DFT results

PET-OMat-S (machine-learned potential) gives CdGa2 in I4/mmm, No. 139 a volume of 20.6 Å³/atom.
optPBE-vdW predicts that Sc4WMn5 in P4/mmm has a net moment of 0.51 μB/atom.
HSE gives Y3Fe5O12 garnet (remark: doubtful: the run may have ended in a false, metastable or unconverged electronic or spin state) a largest spin moment on one atom of 4.077 μB. Experimentally, it has an ordered moment of 3.75 μB (garnet, for Fe, octahedral (a) site, polarized neutron diffraction).
HSE gives NiPtSe2 in Pnnm, No. 58 (remark: doubtful: it includes the strain energy of another functional's geometry) an energy of formation of -0.17 eV/atom.